r²SCAN gives K2Fr2BrCl3 in #6 a CBM effective mass of 0.40 m0.
GAM predicts that Y2Mg3O6 in #160 (remark: doubtful) has a CBM effective mass of 0.51 m0.
r²SCAN gives PbIn2CaBr6 in #146 a CBM effective mass of 1.16 m0.
HISS+SOC gives In2CuAuTe4 in #82 a CBM effective mass of 0.06 m0.
WC predicts that KAgTe in P63/mmc has a CBM effective mass of 0.06 m0.
LDA predicts that BiY2SbO8 in #65 has a CBM effective mass of 0.30 m0.
GGA-PBEsol predicts that AlGa5InP7 in #160 (remark: doubtful) has a CBM effective mass of 0.18 m0.
PBEsol+D3(BJ) gives Al3GaAs2Sb2 in #8 a CBM effective mass of 0.11 m0.
r²SCAN gives GaIn4As5 in #82 (remark: doubtful: the gap is so narrow that the bands may be inverted) a CBM effective mass of 0.01 m0.
GGA-PBEsol gives Zn2CdCaS4 in #38 a CBM effective mass of 0.17 m0.
GLLB-SC gives HgCaBr2 in #166 a CBM effective mass of 0.53 m0.
GGA-PBEsol gives AlPS2Se2 in C2 a CBM effective mass of 0.61 m0.
GGA-PBEsol gives Na3Fr2Cl5 in #12 a CBM effective mass of 0.36 m0.
rSCAN gives CsK2Br3 in Immm a CBM effective mass of 0.38 m0.
HLE16 gives Zn2Be2TeSe3 in #5 a CBM effective mass of 0.24 m0.
HSE gives SnLi2Na2O4 in #12 a CBM effective mass of 0.41 m0.
r²SCAN predicts that Sn2ZnMgAs4 in #7 has a CBM effective mass of 0.06 m0.
r2SCAN+rVV10 gives ZnLa2O4 in #139 a CBM effective mass of 0.35 m0.
GGA-PBEsol predicts that Sc2ZnSeS3 in #8 (remark: doubtful: two programs disagree under PBEsol) has a CBM effective mass of 1.39 m0.
r²SCAN gives BaBeGeO4 in Cm a CBM effective mass of 0.47 m0.
r²SCAN gives YLi3As2 in #164 a CBM effective mass of 0.33 m0.
GGA-PBEsol predicts that NbMnSc2O7 in #8 (remark: doubtful) has a CBM effective mass of 5.82 m0.
r²SCAN predicts that Sc5GaN6 in Cm (remark: doubtful) has a CBM effective mass of 0.94 m0.
GGA-PBEsol gives TaYO4 in #125 a CBM effective mass of 2.85 m0.